First-principles data

With transition-state theory on HSE06-D3(BJ)//r2SCAN+rVV10, we obtain for the reaction Ru(C6H6)(chd·H)* + H2 → Ru(chd·H)(H2)* + C6H6 (with the co-reactant's H-H bond parted) on a-HfO₂ at 6.7 OH nm⁻² with surface-bound O-Ru(C₆H₆)(chd·H)* from the Ru(C₆H₆)(chd) + O-H* step that moves H onto chd (1.19 nm² slab cell, gas phase at 10 Pa) (remark: not checked against measurements; a lower path may exist; a structure isn't fully relaxed; one patch of a glass that a learned potential made; the saddle may be that of another motion; with estimated vibrations) a log10 of the net rate per site in s⁻¹, ignoring competing reactions (150 °C) of -12.6, a log10 of the net rate per site in s⁻¹, ignoring competing reactions (250 °C) of -9.5, a log10 of the net rate per site in s⁻¹, ignoring competing reactions (350 °C) of -7.5 and a log10 of the net rate per site in s⁻¹, ignoring competing reactions (450 °C) of -6.0.

Calculations on the reaction Mo(CO)6 → Mo(CO)5* + CO* at a full inhibitor layer of butanal (bound by butanal → C4H7O* + ½ H2; 5.6 per nm²), less one molecule per cell, on bare TiN(100) (1.78 nm² cell) with optB88-vdW//r2SCAN+rVV10 (remark: not checked against measurements; other bonds change too; the inhibitors move aside, over an unknown barrier) yield a transition-state energy (relative to the separated reactants) of 1.15 eV, an activation barrier (from the adsorbed state) of 1.81 eV, a shift of the transition-state energy by the inhibitor (inhibited less uninhibited surface, each at its best site) of 1.97 eV and a reaction energy (from the separated reactants to the adsorbed products) of 0.44 eV.

With r2SCAN+rVV10, we obtain for the reaction HfCpCl3 → C5H4Cl3Hf* + H* (by C-H scission; HfCpCl3 = trichloro(cyclopentadienyl)hafnium) at a full inhibitor layer of butanethiol (bound by BuSH → C4H9S* + ½ H2; 6.1 per nm²) on clean W(110) (1.48 nm² supercell) (remark: not checked against measurements; from a constrained structure, not a true saddle; the inhibitors move aside, over an unknown barrier) a transition-state energy (relative to the separated reactants) of 4.61 eV, an activation barrier (from the adsorbed state) of 4.93 eV and a shift of the transition-state energy by the inhibitor (inhibited less uninhibited surface, each at its best site) of 7.51 eV.

With transition-state theory on rev-vdW-DF2//r2SCAN+rVV10, we obtain for tricarbonyl(trimethylenemethane)ruthenium adsorbed on a full inhibitor layer of benzoic acid (bound by PhCOOH → C7H5O2* + ½ H2; 1.9 per nm²), less one molecule per cell, on clean Ru(0001) (1.57 nm² slab cell, gas phase at 10 Pa) (remark: not checked against measurements; with estimated vibrations) a log10 of the equilibrium fractional coverage by the intact molecule, ignoring reactions (250 °C) of 0.0.

Calculations on the reaction MoH2(C5H5)* + H2 → MoH3* + CpH on methylated amorphous SiO2 (a model of SiOCH), with 2.8 Si-CH3 and 1.4 OH per nm², carrying the product of O-H* + MoCp2H2 → O-MoH2(C5H5)* + CpH (1.45 nm² slab cell, gas phase at 10 Pa) with transition-state theory on HSE06-D3(BJ)//r2SCAN+rVV10 (remark: not checked against measurements; a higher saddle may lie on the way; an unconfirmed saddle; one patch of a glass that a learned potential made; the slab may have a lower form) yield a Arrhenius activation energy of the reaction from the adsorbed state (250 °C) of 0.84 eV, a log10 of the rate constant of the reaction from the adsorbed state in s⁻¹ (250 °C) of 4.5 and a log10 of the reaction probability per collision (250 °C) of -24.5.

Calculations on the reaction RuEt(CO)2* + H2 → RuH(CO)2* + C2H6 on amorphous Al2O3 with 7.2 OH per nm², carrying the product of O-H* + RuCpEt(CO)2 → O-RuEt(CO)2* + CpH (1.11 nm² supercell) with r2SCAN+rVV10 (remark: one patch of a glass that a learned potential made; the precursor's own reaction is doubtful; the slab has a lower form) yield a Bader charge of the reacting Ru atom at the transition state of 1.05 e and a Bader charge of the reacting C atom at the transition state of -0.18 e.

With transition-state theory on rev-vdW-DF2//r2SCAN+rVV10, we obtain for the reaction [C6H6N]* + NiCp2 → C5H5* + [C6H6N]Ni(C5H5) (NiCp2 = bis(cyclopentadienyl)nickel) at a full inhibitor layer of aniline (bound by aniline → C6H6N* + ½ H2; 5.4 per nm²) on clean Cu(111) (1.48 nm² slab cell, gas phase at 10 Pa) (remark: not checked against measurements; a surface atom is drawn up, over an unknown barrier; from a constrained structure, not a true saddle; the final products' energy is unknown; with estimated vibrations) a log10 of the net rate per site in s⁻¹, ignoring competing reactions (150 °C) of -29.9, a log10 of the net rate per site in s⁻¹, ignoring competing reactions (250 °C) of -24.1 and a log10 of the net rate per site in s⁻¹, ignoring competing reactions (350 °C) of -20.1.